DFT results

Ti on Zr's site in monoclinic ZrO2 [P21/c] (charge -1, spin 1/2, about C1 symmetry, nucleus: Zr with 7 O at 2.08 to 2.27 Å, 3.45 Å from the atom with the most spin) was studied in DD-PBE0 on HSE06 geometries, where its net spin on the atom (in its Voronoi cell) equals 0.003 electrons.
Within r2SCAN on HSE06 geometries, a defect pair of a carbon substitutional on nitrogen and antisite boron on the nitrogen sublattice (CN–BN) in h-BN [P63/mmc, #194] (at the measured lattice, charge 0, spin 1/2, about C1 symmetry, nucleus: N with 3 B at 1.47 to 1.48 Å, 2.76 Å from the atom with the most spin) is found to have a net spin on the atom (in its Voronoi cell) of 0.018 electrons.
Within DD-PBE0 on HSE06 geometries, a beryllium substitutional on hafnium (BeHf) in baddeleyite-type HfO2 (charge -1, spin 1/2, about C1 symmetry, nucleus: Hf with 7 O at 2.02 to 2.34 Å, 2.11 Å from the atom with the most spin) (remark: this charge is never the stable one) is found to have a net spin on the atom (in its Voronoi cell) of -0.014 electrons.
A strontium substitutional on gallium (SrGa) in monoclinic Ga2O3 (charge +2, spin 3/2, on the Ga site with 6 O at a mean 2.00 Å, about Cs symmetry, nucleus: O with 2 Ga at 1.87 Å and 1 Sr at 2.34 Å, 3.82 Å from the atom with the most spin) was studied in r2SCAN on HSE06 geometries (remark: a lower, rearranged state exists; a state with opposed spins is lower; the ground state is unsure), where its net spin on the atom (in its Voronoi cell) equals 0.496 electrons.
A silver substitutional on silicon (AgSi) in 4H-SiC [P63mc, #186] (4H polytype, charge +1, spin 1, on the hexagonal site of Si, about C1 symmetry, nucleus: Si with 4 C at 1.85 to 1.88 Å, 1.85 Å from the atom with the most spin) was studied in DFT-HSE06, where its net spin on the atom (in its Voronoi cell) equals 0.008 electrons, its net s spin on the atom (in its PAW sphere) equals -0.002 electrons, its net p spin on the atom (in its PAW sphere) equals -0.005 electrons and its net d spin on the atom (in its PAW sphere) equals 0.008 electrons.
A defect pair of a zinc substitutional on aluminum and a lanthanum substitutional on aluminum (ZnAl–LaAl) in alpha-Al2O3 [R-3c, #167] (charge 0, spin 1/2, about C1 symmetry, nucleus: La with 10 O at 2.14 to 3.00 Å, part of the defect, 4.12 Å from the atom with the most spin) was studied in DD-PBE0 on HSE06 geometries, where its net spin on the atom (in its Voronoi cell) equals 0.023 electrons.
Within PBEsol on HSE06 geometries, a defect pair of a substitutional sulfur dopant and a substitutional gold dopant (SSi–AuSi) in diamond cubic Si [Fd-3m, #227] (charge +1, spin 1, about C3v symmetry, nucleus: Si with 4 Si at 2.35 to 2.36 Å, 5.9 Å from the atom with the most spin, mean of 3 alike) (remark: the ground state is unsure) is found to have a net spin on the atom (in its Voronoi cell) of 0.021 electrons.
A defect pair of interstitial sodium and an aluminum substitutional on silicon (Na_i–Al_Si) in quartz (SiO2) [P3221, #154] (charge +1, spin 1/2, about C1 symmetry, nucleus: Si with 4 O at 1.59 to 1.68 Å, 1.68 Å from the atom with the most spin) was studied in DFT-HSE06 (remark: HSE06, which gave the structure, may spread the hole too far), where its net spin on the atom (in its Voronoi cell) equals -0.008 electrons, its net s spin on the atom (in its PAW sphere) equals -0.003 electrons, its net p spin on the atom (in its PAW sphere) equals -0.007 electrons and its net d spin on the atom (in its PAW sphere) equals -0.002 electrons.
Within DFT-HSE06, Bi on Sn's site in rutile SnO2 [P42/mnm] (charge 0, spin 1/2, about D2h symmetry, nucleus: Bi with 6 O at 2.16 to 2.18 Å, part of the defect and with the most spin) is found to have a net spin on the atom (in its Voronoi cell) of 0.221 electrons, a net s spin on the atom (in its PAW sphere) of 0.263 electrons, a net p spin on the atom (in its PAW sphere) of -0.032 electrons and a net d spin on the atom (in its PAW sphere) of -0.002 electrons.
Si on Hf's site next to Si on Hf's site in HfSiO4 [I41/amd] (charge +3, spin 3/2, about C1 symmetry, nucleus: Si with 4 O at 1.60 to 1.71 Å, part of the defect, 7.06 Å from the atom with the most spin) was studied in r2SCAN on HSE06 geometries, where its net spin on the atom (in its Voronoi cell) equals 0.000 electrons.
A defect pair of an yttrium substitutional on zirconium and a fluorine substitutional on oxygen (YZr–FO) in ordered Hf0.5Zr0.5O2 [Pc, #7] (polar orthorhombic phase, Hf and Zr in alternate (001) planes, charge -1, spin 1/2, on the O site with 1 Hf and 2 Zr at a mean 2.11 Å, about C1 symmetry, nucleus: Zr with 6 O at 2.11 to 2.40 Å and 1 F at 2.19 Å, with the most spin) was studied in r2SCAN on HSE06 geometries (remark: this charge is never the stable one), where its net spin on the atom (in its Voronoi cell) equals 0.424 electrons.
Within DD-PBE0 on HSE06 geometries, an osmium substitutional on titanium (OsTi) in tetragonal SrTiO3 [I4/mcm, #140] (charge -1, spin 1/2, about C4h symmetry, nucleus: Ti with 6 O at 1.90 to 1.99 Å, 3.89 Å from the atom with the most spin, mean of 4 alike) (remark: some of the distortion may be the host's own) is found to have a net spin on the atom (in its Voronoi cell) of 0.005 electrons.
An iridium substitutional on silicon (IrSi) in zinc blende Si0.5Ge0.5 (an ordered alloy, charge 0, spin 1/2, about C3v symmetry, nucleus: Si with 4 Ge at 2.40 Å, 7.93 Å from the atom with the most spin, mean of 3 alike) was studied in DFT-HSE06, where its net spin on the atom (in its Voronoi cell) equals 0.008 electrons, its net s spin on the atom (in its PAW sphere) equals 0.001 electrons and its net p spin on the atom (in its PAW sphere) equals 0.003 electrons.
Within DD-PBE0 on HSE06 geometries, Zr on Al's site in wurtzite AlN [P63mc] (charge -1, spin 1, about C3v symmetry, nucleus: Zr with 5 N at 2.14 to 2.66 Å, part of the defect and with the most spin) is found to have a net spin on the atom (in its Voronoi cell) of 1.076 electrons.
Ge on Si's site next to Mg on Si's site in β-Si3N4 [P63/m] (charge -1, spin 1/2, about Cs symmetry, nucleus: Si with 4 N at 1.65 to 1.77 Å, 3.48 Å from the atom with the most spin, mean of 2 alike) was studied in DD-PBE0 on HSE06 geometries, where its net spin on the atom (in its Voronoi cell) equals 0.000 electrons.
Within r2SCAN on HSE06 geometries, Y on La's site next to interstitial O in hexagonal La2O3 [P-3m1] (charge -1, spin 1/2, about Cs symmetry, nucleus: La with 7 O at 2.35 to 2.73 Å, 3.93 Å from the atom with the most spin) (remark: this charge is never the stable one) is found to have a net spin on the atom (in its Voronoi cell) of 0.009 electrons.